Simulation summary

According to WC, rhombohedral In₇Bi₃As₂Sb₂ (R3m) (remark: doubtful: it includes the strain energy of another functional's geometry) has a formation enthalpy of -0.03 eV atom⁻¹.
According to SOGGA, orthorhombic SrCr₂NiF₈ (Cmmm) (remark: doubtful: it includes the strain energy of another functional's geometry) has a formation enthalpy of -2.36 eV atom⁻¹.